{"compound": "silanol-terminated SiO₂ (α-cristobalite, (101) face) with 4.9 single ≡Si–OH sites per nm²", "system": "C atom (in C3H10HfNO2; bonded to 3 H and N) of the adsorbed product of the step O-Hf(NEtMe)2(OH)* + H2O → O-Hf(NEtMe)(OH)2* + HNEtMe (earlier: Hf(NEtMe)4 binds at O-H and loses NEtMe as HNEtMe, then H2O replaces the grafted group's NEtMe with OH, releasing HNEtMe), adsorbed at a surface density of 0.61 × 10¹⁴ per cm²", "method": "HSE06 ΔSCF on r2SCAN+rVV10 geometries", "remark": "its lab check passed, but had no case like this; the product may have lower forms", "carbon 1s ionisation energy referred to the adsorbate-free surface's vacuum level after calibration against a single measured line [eV]": 291.27}